Computed values

Q: What does r²SCAN+rVV10 give for a slab model of the orthorhombic Pca21 ZrO2 (101) surface (free-standing, 8 cation layers) (P ∥ c, 3 NH3(ads) per face, 37 Å² cell) (remark: not checked against measurements; includes the effect of the field from its faces' net charge; it may have no barrier to the lower form; only metastable)?
A: The excess stress per surface in the direction of the 5.06 Å cell edge (positive values tensile) is -2.54 N/m, the excess in-plane normal force per unit width per face perpendicular to the 5.06 Å cell edge (positive in tension) is -0.49 N/m and the excess shear stress abs(σ_12) per slab surface (axis 1 along the 5.06 Å lattice vector) is 1.49 N/m.

Q: What does transition-state theory on RPBE//r²SCAN+rVV10 give for the reaction BH2* → BH* + H* (decomposition of an adsorbed fragment; the group's H moves to a surface Si atom that is three or more bonds from its site, and its B atom bonds to a surface Si atom that is two bonds from its site) at the two atoms of one dimer (Si-BH2 and Si-H) on otherwise clean Si(001)-2×1 under +1.5% in-plane strain (in-plane supercell area 2.44 nm²) (remark: r2SCAN+rVV10 missed its lab check on barriers; a bare dimer is flat rather than buckled in some state; a spin crossing wasn't calculated; on this stretched face a flat dimer may be lower; other bonds change too; the surface rearranged as it relaxed)?
A: The log10 k (k in s⁻¹) at 400 °C is -0.3, the log10 k (k in s⁻¹) at 600 °C is 2.9, the log10 k (k in s⁻¹) at 800 °C is 4.9 and the log10 k (k in s⁻¹) at 1000 °C is 6.3.

Task: estimate the ωB97M-V/SMD//B3LYP-D4 result for OH⁻-induced Si–C bond scission in Si(OH)2F–CH3 (low-k OSG cluster model) in aqueous solution (3 extra explicit H2O, [etchant] = 1 M, associative pathway) (remark: this method missed its lab check).
Answer: Gibbs free energy barrier at 25 °C (largest rise from the reactants or any preceding minimum) 135.3 kJ/mol, lg(k/s⁻¹) per bond from Eyring theory at 25 °C and c(etchant) = 1 mol/L -10.9 and base-10 logarithm of the second-order rate constant per bond in L/(mol·s) from the Eyring equation at 25 °C and infinite dilution -8.5

Q: What does BEEF-vdW + harmonic transition-state theory on rescaled rev-vdW-DF2 geometries and vibrations give for near-surface diffusion of atomic N into the Rh(111) slab (N coverage 10.6 nm⁻² (6 per cell), least strongly bound atom, lowest-energy adsorption site → lowest-energy subsurface site (depth ≤ 2.15 Å), others stay on the surface) (remark: not checked against measurements; metastable, as a structure with two adatoms bonded lies lower; the saddle leads to a state with a displaced host atom)?
A: The log₁₀ k (T = 200 °C, k in s⁻¹) is 2.6, the log₁₀ k (T = 300 °C, k in s⁻¹) is 4.4 and the log₁₀ k (T = 400 °C, k in s⁻¹) is 5.7.

Task: estimate the RPBE//r²SCAN+rVV10 result for the reaction Al* + F* + Ga(NMe2)3(g) → Al(NMe2)* + GaF(NMe2)2(g) at a top Al atom (originally bonded to 3 F and 3 O) on fluorinated α-Al2O3(0001), with 10.2 F per nm² (in a rebuilt form of the surface, 1.37 nm² cell) (remark: not checked against measurements; the starting site has a lower form; the surface has many rebuilt forms, and lower ones may exist).
Answer: reaction energy for uptake of the ligand -0.41 eV

Task: estimate the binary-encounter-Bethe (BEB) theory on Hartree-Fock orbitals with an ωB97M-V threshold result for gaseous GaMe2I (name: iododimethylgallium) (remark: not checked against measurements).
Answer: k_iz (Maxwellian, T_e = 2 eV) 6.3e-16 m³/s, k_iz (Maxwellian, T_e = 3 eV) 4.4e-15 m³/s, k_iz (Maxwellian, T_e = 5 eV) 2.5e-14 m³/s and k_iz (Maxwellian, T_e = 10 eV) 1.1e-13 m³/s

Q: What does r²SCAN+rVV10 give for HfCl4 adsorbed on clean (111) facet of Cu (in-plane cell area 0.88 nm²)?
A: The supercell dipole moment change due to adsorption, positive when the positive end points to the vacuum is -0.14 e Å, the work function change upon adsorption is 0.31 eV, the ΔE_ZPE of adsorption is 0.00 eV and the entropy of adsorption in the harmonic approximation at 250 °C and 1 bar is -166 J/(mol K).

Q: What does DFT-HSE06 give for the F dopant at the O site of amorphous In-Zn-O with cation ratio In:Zn = 1:3 (averaged over sites, Fermi level at E_C, chemical potentials from ½F2 and ½O2) (remark: a learned potential made the glass; not checked against measurements; the sites that gave a value needn't be typical; some sites trap no further electrons; some of its traps are shallow in r2SCAN, and may ionise in a larger cell)?
A: The formation energy in charge state -1 is 1.39 eV.

Task: estimate the CCSD(T)//ωB97X-D3(BJ) result for gaseous GeMe(NH2) (name: amido(methyl)germanium) (remark: not checked against measurements).
Answer: IP_vert 8.63 eV and adiabatic ionization potential 8.23 eV

Task: estimate the ωB97M-V/SMD//B3LYP-D4 result for Ga–As bond cleavage in GaCl2(H2O)-AsH2 (a cluster model of GaAs) by HBr in aqueous solution (3 more waters included explicitly, 1 mol dm⁻³ etchant with its components already associated, metal first takes up the new ligand) (remark: this method missed its lab check; includes the metal's uptake of water; the metal may hold too few waters).
Answer: reactant complex (RC) electronic energy relative to infinitely separated reactants -45.3 kJ/mol, electronic energy of the first transition state relative to the separated reactants (H transfer) 2.0 kJ/mol, electronic energy of the first intermediate relative to the separated reactants (with the bond whole and no new group other than water on the metal) -35.6 kJ/mol, second-transition-state electronic energy ΔE measured from the isolated reactants (Ga–Br bond making) -16.2 kJ/mol, ΔE_el of INT2 vs. separated reactants (scissile bond intact, new non-aqua ligand on the metal) -39.0 kJ/mol and electronic energy change from the separated reactants to transition state 3 (Ga-As bond dissociation) -41.2 kJ/mol

Task: estimate the LC-ωPBE-D3(BJ)/SMD//B3LYP-D4 result for the aqueous cleavage of the Ti-O bond of TiF3-OTi(OH)3 (a cluster model of TiO2) by OH⁻ (3 further explicit waters, etchant at 1 mol/L, hydrolysis) (remark: this method missed its lab check; the change with temperature is unreliable; the metal has fewer neighbors than in many solids, so may react far more easily than its film; the metal may hold too few waters; ωB97M-V's barriers on metals are below measured ones; forms with a further bridge, which can be much lower, were left out).
Answer: lg(k/s⁻¹) per bond from Eyring theory at 80 °C and c(etchant) = 1 mol/L 6.3

Q: What does r²SCAN+rVV10 give for a suspended 4-cation-layer-thick TiO2 membrane cut parallel to the (101) plane of anatase (I41/amd) (2×1 lateral supercell (A = 39 Å²), top and bottom surfaces each carrying 4 HF) (remark: not checked against measurements; some molecules are loosely bound and turn easily; sensitive to the arrangement of H)?
A: The average Bader charge of 3-fold cation-coordinated oxygen at the higher-vacuum-level surface is -1.18 e, the avg. bond length of OH bound to 2 cations (higher-E_vac face) is 1.95 angstrom, the average Bader charge q(OH) at sites with 2 nearest-neighbour cations on the face of higher vacuum level is -0.54 e and the mean Bader charge of H2O bound to no cations (at the face with the higher vacuum level) is 0.09 e.